{"formula": "monoclinic ZnCaCd2Mg2O6", "sg": "Cm", "xc": "r2SCAN meta-GGA", "remark": "doubtful: the cell and its end members may not have kept one structure", "mixing energy relative to MgCdZnO3 and MgCdCaO3 in the Cm structure [meV per atom]": 19.70}